Simulation summary

formula & symmetry & case & functional & remark & defect formation energy [eV] \\
\hline
zinc metasilicate & C2/m & neutral Zn vacancy defect, 30-atom cell, from the pure elements & GGA-PBE & - & 5.48 \\
Bi2 Sn1 Zn1 & R3m & neutral Sn vacancy defect, 28-atom cell, from the pure elements & PET-OMat-S (machine-learned potential) & - & 1.19 \\
As2 In3 Sb1 & I-4m2 & neutral As vacancy defect, 30-atom cell, from the pure elements & GGA-PBEsol & doubtful & 2.39 \\
Ge2 Pd2 Sr1 & I4/mmm & neutral Pd vacancy defect, 25-atom cell, from the pure elements & LAK & doubtful: it includes the strain energy of another functional's geometry & 1.43 \\
Be1 Hg1 Te4 Zn2 & Pm & neutral Be vacancy defect, 32-atom cell, from the pure elements & r2SCAN+rVV10 & doubtful: it includes the strain energy of another functional's geometry & 1.74 \\
SnSi3C4 & P3m1 & neutral Sn-on-Si antisite (site 1 of 3), 32-atom cell, from the pure elements & GGA-PBEsol & - & 2.45 \\
As3 Ga2 In1 & P3m1 & neutral As on the Ga site (site 2 of 2), 24-atom cell, from the pure elements & PBE+D3 & doubtful: it includes the strain energy of another functional's geometry & 1.68 \\
As2 Ca1 Mg2 & P-3m1 & neutral Ca on the Mg site, 30-atom cell, from the pure elements & PET-OMat-S (machine-learned potential) & - & -0.22 \\
Hf1 Sb2 Sr1 Te2 & P4mm & neutral Te on the Sb site, 24-atom cell, from the pure elements & GGA-PBE & - & 0.04 \\
Al2 As3 In1 & P3m1 & neutral interstitial H, 54-atom cell, from the pure elements & DFT-LDA & doubtful: it includes the strain energy of another functional's geometry & 1.12 \\
Mo4 Nb2 Ti1 & Cm & neutral Nb on the Ti site, 28-atom cell, from the pure elements & WC & doubtful: it includes the strain energy of another functional's geometry & -0.03 \\
Zr6CN3 & R3 & neutral N vacancy (site 1 of 3), 30-atom cell, from the pure elements & GGA-PBE & - & 3.51 \\
Mg3 O8 Zn5 & Pm & neutral interstitial H, 32-atom cell, from the pure elements & GGA-PBE & - & 1.56 \\
selenium & P3$_1$21 & neutral interstitial Cu, 27-atom cell, from the pure elements & MACE-MPA-0+D3(BJ) (machine-learned potential) & doubtful: it relaxed to a cell whose proportions differ from the given one's by over 8% & 0.43 \\
titanium aluminide & P-6m2 & neutral Al vacancy defect, 36-atom cell, Ti-rich & GGA-PBE & - & 1.89 \\
hafnium titanate & P2$_1$/m & neutral Ti vacancy defect, 24-atom cell, from the pure elements & GGA-PBE & doubtful: it includes the strain energy of another functional's geometry & 14.02 \\
N3 P1 Ti1 & Amm2 & neutral N vacancy defect (next to 1 P), 30-atom cell, from the pure elements & GGA-PBE & doubtful: it includes the strain energy of another functional's geometry & 1.63 \\
ZrSnS3Se & P3m1 & neutral S-on-Sn antisite, 24-atom cell, from the pure elements & r2SCAN+rVV10 & doubtful: it includes the strain energy of another functional's geometry & 3.17 \\
Mo3 S4 Se4 W1 & P3m1 & neutral Mo vacancy defect (next to 6 Se), 36-atom cell, from the pure elements & MACE-MPA-0 (machine-learned potential) & doubtful: it includes the strain energy of another functional's geometry & 3.36 \\
2H-aluminium phosphide & - & neutral Al vacancy defect, 48-atom cell, P-rich & GGA-PBE & doubtful: it includes the strain energy of another functional's geometry & 3.76 \\
MnB2 & P6/mmm & neutral B vacancy, 24-atom cell, B-rich & GGA-PBEsol & - & 0.68 \\
TiMoSe4 & P-6m2 & neutral Ti vacancy, 24-atom cell, from the pure elements & PET-MAD-S 1.6 (machine-learned potential) & doubtful: it includes the strain energy of another functional's geometry & 4.98 \\
InGa2N3 & P3m1 & neutral Ga-on-N antisite (site 1 of 6), 36-atom cell, from the pure elements & SevenNet-l3i5 (machine-learned potential) & - & 4.78 \\
dichromium trisulfide & R-3 & neutral Cr vacancy defect (site 3 of 3), 30-atom cell, Cr-rich & PET-OMat-S (machine-learned potential) & - & 2.69 \\